Ni2Tl2O7 in Fd-3m, temperature: 900, doping: 19 by r2SCAN+U with spin-orbit coupling => m*_cond (10¹⁹ electrons/cm³, 900 K) 6.30 mₑ, n-type PF_max (900 K, τ = 10 fs) 47.2 μW/(cm K²), maximum n-type power factor along the best axis at 900 K (τ = 10 fs) 47.2 μW/(cm K²), conductivity mass of holes (p = 10¹⁹ cm⁻³, T = 900 K) 6.93 mₑ, peak thermoelectric power factor (PF) for holes at 900 K with a constant relaxation time of 10 fs 35.2 μW/(cm K²), best-axis power factor S²σ at optimal hole doping at 900 K for a relaxation time of 10 fs 35.2 μW/(cm K²)